DFT results

tetragonal intermetallic MgPtAuZn (I-4m2); r2SCAN meta-GGA; K0 135 GPa
cubic Ba2DyReO6 (barium dysprosium rhenium oxide) (Fm-3m); r2SCAN meta-GGA; K0 157 GPa
tetragonal AgAu2InTe4 (silver gold indium telluride) (I-42m); r2SCAN+rVV10; K0 55 GPa
rhombohedral Zn2ScSbO6 (R3); r2SCAN meta-GGA; K0 189 GPa
tetragonal intermetallic V2MnRu (P4/mmm); r2SCAN meta-GGA; K0 133 GPa
orthorhombic CaCu3O4 (calcium copper oxide) (Cmmm); r2SCAN meta-GGA; K0 111 GPa
triclinic C14H18N2Ni2O14 (P-1); r2SCAN+U+rVV10; K0 33 GPa
hexagonal intermetallic HfRhSn (P-62c); r2SCAN meta-GGA; K0 162 GPa
orthorhombic intermetallic LaPd2Al5 (Immm); r2SCAN meta-GGA; K0 101 GPa
trigonal La3Ga3Al2SnO14 (P321); r2SCAN meta-GGA; K0 139 GPa
Pd5In (Cmmm); r2SCAN meta-GGA; K0 169 GPa
monoclinic Ba2SrNbO6 (barium strontium niobium oxide) (P2_1/c); r2SCAN meta-GGA; K0 102 GPa
CaFe4Al8 (I4/mmm); r2SCAN meta-GGA; K0 103 GPa
tetragonal SrCaFeO4 (strontium calcium iron oxide) (I4mm); r2SCAN+U; K0 134 GPa
PdPtZn3Sn2 (P63/mmc); r2SCAN meta-GGA; K0 114 GPa
orthorhombic intermetallic SrPdAl (Pbcm); r2SCAN meta-GGA; K0 56 GPa